Crystal; Space group; System; Theory; HSE06 electron DOS effective mass [m_0]
Cd2 O4 Si1; I-42m; carriers: electrons; PBEsol, with HSE06's band energies; 0.37